Computed values

r2SCAN+rVV10 on rescaled rev-vdW-DF2 geometries gives N in place of one Si atom in the top plane of the Si-terminated ZrSi2(021) surface (axes c < a < b, N relaxes off the site) (remark: the same calculation in rev-vdW-DF2 missed its lab check on pure metals) a substitution energy (N taken from gaseous NH3 minus 3/2 H2, Si returned to solid Si) of 0.34 eV and a segregation energy (from the like site 5.6 Å deep, negative if this site is favored) of -2.09 eV.

RPBE on rescaled rev-vdW-DF2 geometries gives N_Mo in MoSi2(112) (tetragonal, Si-terminated, site depth 5.0 Å) (relaxed N position: off-site) (remark: the same calculation in rev-vdW-DF2 missed its lab check on pure metals) a substitution energy (N taken from gaseous NH3 minus 3/2 H2, Mo returned to solid Mo) of 5.32 eV.

r2SCAN+rVV10 on rescaled rev-vdW-DF2 geometries predicts that Sn in place of one Si atom in the top plane of the Si-terminated CoSi2(111) surface (remark: the same calculation in rev-vdW-DF2 missed its lab check on pure metals; the thin clean slab is slightly more stable with its upper planes slid) has a substitution energy (Sn taken from solid α-Sn, Si returned to solid Si) of 0.00 eV and a segregation energy (from the like site 6.1 Å deep, negative if this site is favored) of -1.85 eV.

BEEF-vdW on rescaled rev-vdW-DF2 geometries predicts that substitutional Ga at the Si site 1.4 Å below the Si-terminated (011) surface of MnP-type RhSi (b < a < c setting) (remark: the same calculation in rev-vdW-DF2 missed its lab check on pure metals) has a substitution energy (Ga taken from gaseous GaH3 minus 3/2 H2, Si returned to solid Si) of -0.61 eV and a segregation energy (from the like site 4.2 Å deep, negative if this site is favored) of 0.06 eV.

rev-vdW-DF2 gives the (0001) face of ruthenium with one tin atom incorporated substitutionally in its first atomic layer (remark: this method missed its lab check on pure metals) a substitution energy (Sn taken from solid α-Sn, Ru returned to solid Ru) of -1.78 eV and a segregation energy (from the like site 4.2 Å deep, negative if this site is favored) of -2.59 eV.

BEEF-vdW on rescaled rev-vdW-DF2 geometries predicts that Sb-substituted PtSi(011) (Si-terminated, one Si → Sb, site depth 5.1 Å) (b < a < c setting) (remark: the same calculation in rev-vdW-DF2 missed its lab check on pure metals) has a substitution energy (Sb taken from gaseous SbH3 minus 3/2 H2, Si returned to solid Si) of 0.14 eV.

rev-vdW-DF2 gives Cl in place of one Ni atom 4.2 Å below the Al/Ni-terminated NiAl(110) surface (remark: this method missed its lab check on pure metals) a substitution energy (Cl taken from gaseous HCl minus ½ H2, Ni returned to ferromagnetic solid Ni) of 3.99 eV.

r2SCAN+rVV10 on rescaled rev-vdW-DF2 geometries predicts that a substitutional As impurity at a lattice site 5.4 Å beneath the (100) surface of Cu (remark: the same calculation in rev-vdW-DF2 missed its lab check on pure metals) has a substitution energy (As taken from gaseous AsH3 minus 3/2 H2, Cu returned to solid Cu) of -0.43 eV.

RPBE on rescaled rev-vdW-DF2 geometries predicts that B in place of one Ni atom 0.1 Å below the Ni/Si-terminated NiSi(010) surface (axes b < a < c) (remark: the same calculation in rev-vdW-DF2 missed its lab check on pure metals) has a substitution energy (B taken from gaseous BH3 minus 3/2 H2, Ni returned to ferromagnetic solid Ni) of 0.75 eV and a segregation energy (from the like site 5.0 Å deep, negative if this site is favored) of -1.25 eV.

DFT (r2SCAN) predicts that La-for-Ta substitution in amorphous Ta36Si14N50 (mean of the per-site values) (remark: not checked against measurements; a learned potential made the glass; only 1 site gave a value) has a substitution energy (against bulk La and bulk Ta) of -1.01 eV.

BEEF-vdW on rescaled rev-vdW-DF2 geometries predicts that the C_Ti defect 0.2 Å beneath the Si/Ti-terminated (0001) surface of Ti5Si3 (relaxed C position: off-site) (remark: the same calculation in rev-vdW-DF2 missed its lab check on pure metals) has a substitution energy (C taken from gaseous CH4 minus 2 H2, Ti returned to solid Ti) of 1.70 eV and a segregation energy (from the like site 5.1 Å deep, negative if this site is favored) of -1.87 eV.

rev-vdW-DF2 predicts that Ni-terminated δ-Ni2Si(100) with Ti substituted for one Si atom 0.6 Å below the surface (b < a < c setting) (remark: this method missed its lab check on pure metals; the clean slab may be magnetic) has a substitution energy (Ti taken from solid Ti, Si returned to solid Si) of 0.85 eV.

BEEF-vdW on rescaled rev-vdW-DF2 geometries predicts that a single O-for-Si substitution 2.1 Å under the terminating Sc plane of ScSi(010) (axes c < a < b, O relaxes off the site) (remark: the same calculation in rev-vdW-DF2 missed its lab check on pure metals) has a substitution energy (O taken from gaseous H2O minus H2, Si returned to solid Si) of -0.05 eV and a segregation energy (from the like site 5.4 Å deep, negative if this site is favored) of -0.22 eV.

RPBE on rescaled rev-vdW-DF2 geometries predicts that a single In-for-Nb substitution 4.1 Å under the terminating Si plane of NbSi2(10-12) (remark: the same calculation in rev-vdW-DF2 missed its lab check on pure metals) has a substitution energy (In taken from gaseous InH3 minus 3/2 H2, Nb returned to solid Nb) of 2.54 eV.

BEEF-vdW on rescaled rev-vdW-DF2 geometries predicts that S in place of one Ta atom 1.2 Å below the Si-terminated TaSi2(10-12) surface (S relaxes off the site) (remark: the same calculation in rev-vdW-DF2 missed its lab check on pure metals; metastable, as the impurity lies lower away from the site) has a substitution energy (S taken from gaseous H2S minus H2, Ta returned to solid Ta) of 1.49 eV and a segregation energy (from the like site 4.2 Å deep, negative if this site is favored) of -2.80 eV.

BEEF-vdW on rescaled rev-vdW-DF2 geometries gives substitutional Br at the Al site 2.2 Å below the Al/Rh-terminated RhAl(110) surface (remark: the same calculation in rev-vdW-DF2 missed its lab check on pure metals) a substitution energy (Br taken from gaseous HBr minus ½ H2, Al returned to solid Al) of 5.59 eV and a segregation energy (from the like site 4.3 Å deep, negative if this site is favored) of -0.49 eV.

DFT (r2SCAN) predicts that Sn on Ta's site in amorphous Ta50N32O18 (mean over sites) (remark: not checked against measurements; a learned potential made the glass) has a substitution energy (against bulk Sn and bulk Ta) of 2.71 eV.

r2SCAN+rVV10 on rescaled rev-vdW-DF2 geometries predicts that the (111) face of rhodium with one tantalum atom incorporated substitutionally in its first atomic layer (remark: the same calculation in rev-vdW-DF2 missed its lab check on pure metals; the slab may have a lower magnetic state) has a substitution energy (Ta taken from solid Ta, Rh returned to solid Rh) of -1.91 eV and a segregation energy (from the like site 4.3 Å deep, negative if this site is favored) of 0.28 eV.

RPBE on rescaled rev-vdW-DF2 geometries predicts that a substitutional Ga impurity at a lattice site 2.2 Å beneath the (111) surface of Ir (remark: the same calculation in rev-vdW-DF2 missed its lab check on pure metals) has a substitution energy (Ga taken from gaseous GaH3 minus 3/2 H2, Ir returned to solid Ir) of -1.70 eV and a segregation energy (from the like site 4.4 Å deep, negative if this site is favored) of -0.40 eV.

rev-vdW-DF2 predicts that the Cu_Ru defect 2.1 Å beneath the Al/Ru-terminated (110) surface of RuAl (remark: this method missed its lab check on pure metals) has a substitution energy (Cu taken from solid Cu, Ru returned to solid Ru) of 0.14 eV and a segregation energy (from the like site 4.2 Å deep, negative if this site is favored) of -0.19 eV.

DFT (r2SCAN) gives V on Ta's site in amorphous Ta4N5 (mean over sites) (remark: not checked against measurements; a learned potential made the glass) a substitution energy (against bulk V and bulk Ta) of 0.00 eV.

RPBE on rescaled rev-vdW-DF2 geometries gives O_Ni in FM Ni(100) (site depth 1.7 Å) (relaxed O position: off-site) (remark: the same calculation in rev-vdW-DF2 missed its lab check on pure metals) a substitution energy (O taken from gaseous H2O minus H2, Ni returned to ferromagnetic solid Ni) of 0.88 eV and a segregation energy (from the like site 5.2 Å deep, negative if this site is favored) of -2.42 eV.

DFT (r2SCAN) predicts that Ir-for-Mo substitution in amorphous Mo2C (mean of the per-site values) (remark: not checked against measurements; a learned potential made the glass) has a substitution energy (against bulk Ir and bulk Mo) of 0.19 eV.

BEEF-vdW on rescaled rev-vdW-DF2 geometries gives the Hf_Co defect 0.2 Å beneath the Al/Co-terminated (110) surface of CoAl (remark: the same calculation in rev-vdW-DF2 missed its lab check on pure metals) a substitution energy (Hf taken from solid Hf, Co returned to ferromagnetic solid Co) of 0.86 eV and a segregation energy (from the like site 4.1 Å deep, negative if this site is favored) of -1.74 eV.

RPBE on rescaled rev-vdW-DF2 geometries gives substitutional Hf (Ru site, 0.2 Å deep) in Ru/Si-terminated RuSi(110) (CsCl prototype) (remark: the same calculation in rev-vdW-DF2 missed its lab check on pure metals) a substitution energy (Hf taken from solid Hf, Ru returned to solid Ru) of -0.08 eV and a segregation energy (from the like site 4.2 Å deep, negative if this site is favored) of -1.76 eV.

r2SCAN+rVV10 on rescaled rev-vdW-DF2 geometries gives a single Mo-for-Ir substitution 0.6 Å under the terminating Si plane of IrSi(011) (b < a < c setting) (remark: the same calculation in rev-vdW-DF2 missed its lab check on pure metals) a substitution energy (Mo taken from solid Mo, Ir returned to solid Ir) of 1.74 eV and a segregation energy (from the like site 3.5 Å deep, negative if this site is favored) of 0.29 eV.

r2SCAN+rVV10 on rescaled rev-vdW-DF2 geometries gives the (110) face of niobium with one tungsten atom incorporated substitutionally in its first atomic layer (remark: the same calculation in rev-vdW-DF2 missed its lab check on pure metals) a substitution energy (W taken from solid W, Nb returned to solid Nb) of 0.51 eV and a segregation energy (from the like site 4.6 Å deep, negative if this site is favored) of 0.61 eV.

BEEF-vdW on rescaled rev-vdW-DF2 geometries gives As in place of one Si atom 4.4 Å below the Si-terminated tetragonal WSi2(112) surface (remark: the same calculation in rev-vdW-DF2 missed its lab check on pure metals) a substitution energy (As taken from gaseous AsH3 minus 3/2 H2, Si returned to solid Si) of 0.13 eV.

BEEF-vdW on rescaled rev-vdW-DF2 geometries predicts that Cl-substituted Al3Ti(110) (Al-terminated, one Al → Cl, site depth 1.1 Å) (relaxed Cl position: off-site) (remark: the same calculation in rev-vdW-DF2 missed its lab check on pure metals) has a substitution energy (Cl taken from gaseous HCl minus ½ H2, Al returned to solid Al) of 0.96 eV and a segregation energy (from the like site 4.0 Å deep, negative if this site is favored) of -0.91 eV.

RPBE on rescaled rev-vdW-DF2 geometries gives Ru in place of one N atom 4.8 Å below the N-terminated ε-TaN(10-11) surface (Ru relaxes off the site) (remark: the same calculation in rev-vdW-DF2 missed its lab check on pure metals) a substitution energy (Ru taken from solid Ru, N returned to gaseous NH3 minus 3/2 H2) of 6.08 eV.

rev-vdW-DF2 predicts that a single B-for-Ti substitution 1.3 Å under the Al-terminated (110) face of γ-phase TiAl (Miller indices refer to the four-atom cell) (remark: this method missed its lab check on pure metals; metastable, as a structure with a displaced host atom lies lower) has a substitution energy (B taken from gaseous BH3 minus 3/2 H2, Ti returned to solid Ti) of 0.80 eV and a segregation energy (from the like site 4.2 Å deep, negative if this site is favored) of 0.17 eV.

BEEF-vdW on rescaled rev-vdW-DF2 geometries gives P in place of one Co atom in the top plane of the ferromagnetic Co(0001) surface (remark: the same calculation in rev-vdW-DF2 missed its lab check on pure metals) a substitution energy (P taken from gaseous PH3 minus 3/2 H2, Co returned to ferromagnetic solid Co) of -1.60 eV and a segregation energy (from the like site 4.0 Å deep, negative if this site is favored) of -0.98 eV.